Computed values

With r²SCAN+D3(BJ), we obtain for the (0001) surface of Li3Bi (P63/mmc) (12.8 Å film) (remark: doubtful: it includes the strain energy of another functional's geometry) a γ_surf of 0.48 J/m².